Simulation summary

We ran LDA on the (11-20) surface plane of K2PtC2 in No. 164 (7.6 Å thin film) (remark: doubtful: it includes the strain energy of another functional's geometry) and found that its surface energy is 0.53 J/m².